First-principles data

| Compound | Space group | Theory | Remark | Formation energy [eV/atom] |
|---|---|---|---|---|
| UPt2 | Cmcm | rVV10 | doubtful: it includes the strain energy of another functional's geometry | -0.72 |